## slab model of the orthorhombic Pca21 ZrO₂ (100) surface (free-standing, 6 cation layers), polar axis ∥ c, double-sided HCl adsorption at 2 per 26 Å² per face
HSE06 on r²SCAN+rVV10 geometries results
remark: not checked against measurements; sensitive to the arrangement of H
absolute difference in E_vac between the top and bottom surfaces: 0.00 eV
ionization energy shift with respect to the bare film (referenced to the bulk band edge, average of both faces): 1.06 eV

## freestanding (010)-oriented antipolar Pbca Hf₀.₅Zr₀.₅O₂ thin film with a thickness of 6 cation layers, hkl relative to a 10.0 Å × 5.2 Å × 5.1 Å cell, alternating Hf and Zr cation planes, each surface covered with 2 H₂O per 51 Å² cell
PBEsol on r²SCAN+rVV10 geometries results
remark: not checked against measurements; sensitive to the arrangement of H
absolute difference in E_vac between the top and bottom surfaces: 0.23 eV

## free-standing (1̄11) slab of monoclinic (P21/c) HfO₂ with 5 cation layers, with 1 adsorbed NH₃ per face in a 44 Å² surface unit cell
PBEsol on r²SCAN+rVV10 geometries results
remark: not checked against measurements; sensitive to the arrangement of H
absolute difference in E_vac between the top and bottom surfaces: 0.00 eV

## 6-cation-layer rutile (P42/mnm) TiO₂(100) slab in vacuum, (2×2) surface cell of 54 Å², 3 H₂O adsorbed per side
r²SCAN+rVV10 results
remark: not checked against measurements; sensitive to the arrangement of H
absolute difference in E_vac between the top and bottom surfaces: 0.00 eV
ionization energy shift with respect to the bare film (referenced to the bulk band edge, average of both faces): -1.16 eV

## a free-standing (11-20) film of 10 cation layers cut from wurtzite (P63mc) ZnO, with 1 × (O replaced by NH) on each face per 29 Å² cell
r²SCAN on r²SCAN+rVV10 geometries results
remark: not checked against measurements; sensitive to the arrangement of H
absolute difference in E_vac between the top and bottom surfaces: 0.01 eV

## free-standing (100) nanosheet of β-Ga₂O₃ (C2/m) containing 6 layers of cations, indexing cell 12.2 × 3.0 × 5.8 Å, surface cell 2×1, H₂O coverage per face: 4 per 35 Å²
r²SCAN on r²SCAN+rVV10 geometries results
remark: not checked against measurements; some molecules are loosely bound and turn easily; sensitive to the arrangement of H
absolute difference in E_vac between the top and bottom surfaces: 0.01 eV

## a free-standing (10-10) film of 12 cation layers cut from α (corundum, R-3c) Al2O3, indexed on a 4.8 × 4.8 × 13.0 Å cell, with 6 HF taken up on each face per 62 Å² cell
r²SCAN+rVV10 results
remark: not checked against measurements; sensitive to the arrangement of H
absolute difference in E_vac between the top and bottom surfaces: 0.00 eV